DFT results

* orthorhombic nickel monoboride (Pnma): r2SCAN meta-GGA Re ε<sub>r</sub> at 633 nm wavelength 1.9, imaginary part of the relative permittivity at 633 nm 17
* tetragonal Y<sub>2</sub>Ti<sub>2</sub>Ge<sub>2</sub>N (I4/mmm): r2SCAN meta-GGA Re ε<sub>r</sub> at 633 nm wavelength 5.9, imaginary part of the relative permittivity at 633 nm 17
* Pd5SnSe (P4/mmm): r2SCAN meta-GGA Re ε<sub>r</sub> at 633 nm wavelength -7.2, imaginary part of the relative permittivity at 633 nm 19
* tetragonal Pd<sub>7</sub>AlGe<sub>2</sub> (I4/mmm): r2SCAN meta-GGA Re ε<sub>r</sub> at 633 nm wavelength -8.5, imaginary part of the relative permittivity at 633 nm 20
* cubic MgAgAuAl (F-43m): r2SCAN meta-GGA Re ε<sub>r</sub> at 633 nm wavelength -0.68, imaginary part of the relative permittivity at 633 nm 32
* orthorhombic LaMg<sub>2</sub>Ag (Cmcm): r2SCAN meta-GGA Re ε<sub>r</sub> at 633 nm wavelength -13, imaginary part of the relative permittivity at 633 nm 21
* TbTl3 (Pm-3m): r2SCAN meta-GGA Re ε<sub>r</sub> at 633 nm wavelength -19, imaginary part of the relative permittivity at 633 nm 20
* tetragonal Ti<sub>3</sub>Ru<sub>2</sub>Rh (P4/mmm): r2SCAN meta-GGA Re ε<sub>r</sub> at 633 nm wavelength 15, imaginary part of the relative permittivity at 633 nm 28
* Ni3Ir2B2 (C2/m): r2SCAN meta-GGA Re ε<sub>r</sub> at 633 nm wavelength -5.9, imaginary part of the relative permittivity at 633 nm 18
* tetragonal Sc<sub>3</sub>Pd<sub>12</sub>Ga (P4/mmm): r2SCAN meta-GGA Re ε<sub>r</sub> at 633 nm wavelength 16, imaginary part of the relative permittivity at 633 nm 26
* monoclinic Pd<sub>3</sub>CuAu (C2/c): r2SCAN meta-GGA Re ε<sub>r</sub> at 633 nm wavelength -11, imaginary part of the relative permittivity at 633 nm 18
* trigonal MgRh<sub>3</sub>Ga<sub>2</sub> (P-3m1): r2SCAN meta-GGA Re ε<sub>r</sub> at 633 nm wavelength 0.83, imaginary part of the relative permittivity at 633 nm 17
* tetragonal Y<sub>2</sub>Ag<sub>2</sub>Au (I4/mmm): r2SCAN meta-GGA Re ε<sub>r</sub> at 633 nm wavelength -2.6, imaginary part of the relative permittivity at 633 nm 15
* InBi (Immm): r2SCAN+rVV10 Re ε<sub>r</sub> at 633 nm wavelength -29, imaginary part of the relative permittivity at 633 nm 39
* rhombohedral Sc<sub>3</sub>ZrNi<sub>4</sub> (R-3m): r2SCAN meta-GGA Re ε<sub>r</sub> at 633 nm wavelength 1.2, imaginary part of the relative permittivity at 633 nm 8.3
* monoclinic Zn<sub>4</sub>In<sub>2</sub>Ga<sub>5</sub> (C2/m): r2SCAN meta-GGA Re ε<sub>r</sub> at 633 nm wavelength -35, imaginary part of the relative permittivity at 633 nm 31